DFT results

- tantalum iron boride (TaFeB₂) in Pnma, #62: r2SCAN meta-GGA ħω_p 2.22 eV, root mean square (RMS) electron velocity on the Fermi surface 3.22 ×10⁵ m/s, product of resistivity and mean free path 34.1 ×10⁻¹⁶ Ω m², minimum plasma frequency 2.13 eV, ħω_p (max) 2.31 eV, ρλ product along the best axis 30.7 ×10⁻¹⁶ Ω m²
- NiTe₂Se₂ in C2/m, #12: r2SCAN+rVV10 ħω_p 3.15 eV, root mean square (RMS) electron velocity on the Fermi surface 4.69 ×10⁵ m/s, product of resistivity and mean free path 25.9 ×10⁻¹⁶ Ω m², minimum plasma frequency 2.57 eV, ħω_p (max) 3.63 eV, ρλ product along the best axis 19.1 ×10⁻¹⁶ Ω m²
- intermetallic Ba₂Pd₂Ag in Immm, #71: r2SCAN meta-GGA ħω_p 3.19 eV, root mean square (RMS) electron velocity on the Fermi surface 5.27 ×10⁵ m/s, product of resistivity and mean free path 27.3 ×10⁻¹⁶ Ω m², minimum plasma frequency 2.26 eV, ħω_p (max) 3.66 eV, ρλ product along the best axis 22.3 ×10⁻¹⁶ Ω m²
- calcium palladium silicide (CaPd₅Si₂) in Immm, #71: r2SCAN meta-GGA ħω_p 4.37 eV, root mean square (RMS) electron velocity on the Fermi surface 5.79 ×10⁵ m/s, product of resistivity and mean free path 15.9 ×10⁻¹⁶ Ω m², minimum plasma frequency 3.29 eV, ħω_p (max) 5.95 eV, ρλ product along the best axis 9.05 ×10⁻¹⁶ Ω m²
- intermetallic Nb₂RhIr in P4/mmm, #123: r2SCAN meta-GGA ħω_p 7.59 eV, root mean square (RMS) electron velocity on the Fermi surface 6.69 ×10⁵ m/s, product of resistivity and mean free path 6.10 ×10⁻¹⁶ Ω m², minimum plasma frequency 7.49 eV, ħω_p (max) 7.77 eV, ρλ product along the best axis 5.86 ×10⁻¹⁶ Ω m²
- PdTe₂Se in P1̄, #2: r2SCAN+rVV10 ħω_p 1.80 eV, root mean square (RMS) electron velocity on the Fermi surface 3.33 ×10⁵ m/s, product of resistivity and mean free path 54.0 ×10⁻¹⁶ Ω m², minimum plasma frequency 1.52 eV, ħω_p (max) 2.11 eV, ρλ product along the best axis 42.5 ×10⁻¹⁶ Ω m²
- Sc₅BSe₄ in I4/m, #87: r2SCAN meta-GGA ħω_p 3.59 eV, root mean square (RMS) electron velocity on the Fermi surface 5.09 ×10⁵ m/s, product of resistivity and mean free path 19.7 ×10⁻¹⁶ Ω m², minimum plasma frequency 3.31 eV, ħω_p (max) 4.09 eV, ρλ product along the best axis 16.3 ×10⁻¹⁶ Ω m²
- sodium manganese ruthenium oxide (Na₂MnRuO₆) in P2₁/c, #14: r2SCAN+U ħω_p 2.25 eV, root mean square (RMS) electron velocity on the Fermi surface 2.41 ×10⁵ m/s, product of resistivity and mean free path 24.6 ×10⁻¹⁶ Ω m², minimum plasma frequency 2.20 eV, ħω_p (max) 2.29 eV, ρλ product along the best axis 23.7 ×10⁻¹⁶ Ω m²